{"formula": "SnSi5C6", "sg": "Cm", "xc": "LAK", "theoretical widest gap near the Fermi level [eV]": 1.625, "theoretical gap between filled and empty levels [eV]": 1.625}
{"formula": "hexagonal RuMo (11-20)", "sg": "#187", "case": "6.8 Å thick film", "xc": "DFT (PBEsol)", "density of states within about 0.2 eV of the Fermi level [states/eV per atom]": 1.159}